DFT (r2SCAN) gives Pt at the Ga position in cubic GaP (charge state -3) a P Bader charge averaged over 4 atoms located 2.3 Å from the center of the defect of -0.55 e and a Ga Bader charge averaged over 11 atoms located 3.8 Å from the center of the defect of 0.77 e.
DFT (PBEsol) gives a single Au adatom on a MoSe₂ monolayer (no reaction with the surface) (remark: the same calculation in r2SCAN+rVV10 missed its lab check) a binding energy relative to the free atom (positive = bound) of 1.11 eV.
HSE06 ΔSCF predicts that an O atom (bonded to 1 Al at 1.82 Å and 2 Zr at 2.09 to 2.11 Å; 0.2 Å from the defect's centre; at the interface) at an O vacancy (charge +1; spin moment 1 μB; 0.1 Å into the amorphous Al2O3 from the interface) in a stack of amorphous ZrO₂ on an amorphous Al₂O₃ substrate (remark: atoms' shifts narrowly missed their lab check; one small model of the interface; the mean of any spin-split line; atoms move off their sites; the defect has rebonded away from its first site) has an O 1s chemical shift from the average binding energy in the bulk-like region of the amorphous ZrO₂ in the absence of the defect of 0.76 eV.
rev-vdW-DF2 predicts that SiH3SiHSiH3 adsorbed on Si-terminated PtSi(011) (axes b < a < c) precovered with 3.8 CH3 per nm² (1.58 nm² cell) has a net charge of the adsorbed species by Bader analysis of 0.01 e, an adsorption-induced work function change of 0.08 eV and a highest-frequency harmonic mode of the adsorbate of 2176 cm-1.